At the HSE06 on r2SCAN geometries level, an O atom (bonded to 2 In and 1 Zn; 3.74 Å from the defect) at interstitial H (charge +1; as a hydroxyl; nearest metals Ga at 2.4 Å, In at 2.7 Å, Zn at 2.9 Å, In at 2.9 Å and Zn at 3.2 Å) in InGaZnO<sub>4</sub> in a low-density amorphous state at 4.75 g/cm³ (remark: such values missed their lab check; a learned potential made the glass) shows a ¹⁷O C_Q of 5.52 MHz.
At the HSE06 on r2SCAN geometries level, an O atom (bonded to 1 Ga and 3 Zn; 3.41 Å from the defect) at interstitial H (charge +1; as a hydroxyl; nearest metals Zn at 2.3 Å, Ga at 2.4 Å, Ga at 2.7 Å, Zn at 2.8 Å and Zn at 3.2 Å) in amorphous In-Ga-Zn oxide (In:Ga:Zn = 1:1:4) (remark: such values missed their lab check; a learned potential made the glass; includes a lasting rearrangement of the glass) shows a ¹⁷O C_Q of -2.86 MHz.
According to r2SCAN meta-GGA, an O atom (bonded to 3 In and 1 Zn; 2.45 Å from the defect) at an O vacancy (charge +2; the missing O was bonded to 4 In and 1 Zn; nearest metals Zn at 2.2 Å, In at 2.5 Å, In at 2.6 Å, In at 2.7 Å and In at 2.8 Å) in amorphous ternary oxide containing indium and zinc in a mole ratio of 5 to 1 (remark: such values missed their lab check; a learned potential made the glass; the sign means little, as η is near 1) has a ¹⁷O C_Q of -1.32 MHz and an EFG asymmetry parameter η of 0.96.
At the r2SCAN meta-GGA level, an O atom (bonded to 4 In at 2.11 to 2.63 Å) in amorphous mixed oxide of indium, gallium and zinc in the atomic proportions 4:1:1 (sample 4, generated by quenching, no defect introduced) (remark: such values missed their lab check; a learned potential made the glass) shows a ¹⁷O C_Q of -3.33 MHz and an EFG asymmetry parameter η of 0.54.
At the LAK on r2SCAN geometries level, an O atom (bonded to 2 Ga and 1 Zn; 2.85 Å from the defect) at an O vacancy holding one H (charge +1; as H on metal; the missing O was bonded to 3 Ga; nearest metals Ga at 1.7 Å, Ga at 1.8 Å, Ga at 2.2 Å, Ga at 3.5 Å and Ga at 3.5 Å) in amorphous ternary oxide containing gallium and zinc in a mole ratio of 5 to 1 (remark: such values missed their lab check; a learned potential made the glass) shows a ¹⁷O C_Q of 4.60 MHz.
At the HSE06 on r2SCAN geometries level, an O atom (bonded to 2 In and 1 Zn; to 3 In and 1 Zn without the defect; 3.42 Å from the defect) at interstitial H (charge -1; as a hydroxyl; nearest metals Ga at 2.5 Å, In at 2.8 Å, Zn at 2.8 Å, Zn at 3.2 Å and Ga at 3.3 Å) in amorphous mixed oxide of indium, gallium and zinc in the atomic proportions 3:1:2 (remark: such values missed their lab check; a learned potential made the glass; it may ionize in a larger cell; metals trap two of the electrons, and in HSE06 such forms are almost never as stable as charge +1) shows a ¹⁷O C_Q of 5.16 MHz.
At the HSE06 on r2SCAN geometries level, an O atom (bonded to 4 In; 3.73 Å from the defect) at an O vacancy (charge 0; the missing O was bonded to 3 In and 1 Ga; nearest metals In at 1.8 Å, Ga at 1.9 Å, In at 2.6 Å, In at 3.4 Å and In at 3.6 Å) in amorphous mixed oxide of indium, gallium and zinc in the atomic proportions 2:1:1 (remark: such values missed their lab check; a learned potential made the glass) shows a ¹⁷O C_Q of 1.53 MHz.